According to DFT (r2SCAN), Cs8KYZr3As8 (C2) has a computed band gap of 1.12 eV. According to DFT (r2SCAN), Sr10O(AsO4)6 (P-6) has a ΔHf of -2.53 eV/atom. At the r2SCAN+rVV10 level, K2HgCl4 (Pbam) shows a G of 10 GPa and a modulus of elasticity in tension of 26 GPa. According to DFT (r2SCAN), BaAgCuSiTe4 (I-4) has a D_calc of 5.66 g cm⁻³, an E_hull (compound itself excluded from the hull) of 54 meV/atom and a cohesive energy of the solid of 3.41 eV/atom. According to r2SCAN with the gap of HSE06, with independent particles, Ba3RuH6O (P4/mbm) has an imaginary part of the film's refractive index at 193 nm of 1.26 and an optical constant n of the film at a wavelength of 193 nm of 2.33. At the Boltzmann equation in r2SCAN+rVV10 level, Cs4HfSe4 (P-43n) (temperature: 300) shows a direction-averaged lattice contribution to the thermal conductivity at 300 K from Boltzmann transport theory at the r2SCAN level of 0.32 W m-1 K-1, a minimum principal component of κph(300 K) from the BTE at the r²SCAN level of 0.32 W m-1 K-1, a lattice thermal conductivity anisotropy ratio κ_max/κ_min at 300 K (BTE, r2SCAN) of 1.00, a r2SCAN+vdW average phonon linewidth-to-frequency ratio at 300 K of 6.8 % and an off-diagonal share of the phonon thermal conductivity at 300 K (r2SCAN including dispersion interactions) of 52 %. At the the Bethe-Salpeter equation for an X-ray absorption spectrum (on r2SCAN's bands) level, (BF3)(PF3) (P1) shows a BSE absorption cross-section at the first P K-edge peak of 1.27 Mb. At the DFT (r2SCAN) level, the (10-12) surface of Zr2CS MAX phase (P63/mmc) shows a surface energy of 2.04 J m-2. At the DFT-PBEsol level, the Os2TiAl(110) surface (Fm-3m) shows a work function Φ of 4.84 eV. At the DFT (r2SCAN) level, the ordered TcGa0.5Al0.5Si(11-1) surface (C2) (remark: may be polar) shows a surface energy of 2.12 J m-2. According to HSE06, of the electrons alone, at long wavelengths, Sc(C2H3O3N2)(OH)F (P21) has an optical index n of 1.586 and a birefringence of 0.210. According to DFT (r2SCAN), TlPuO4 (P21/c) has a ΔHf of -2.04 eV/atom.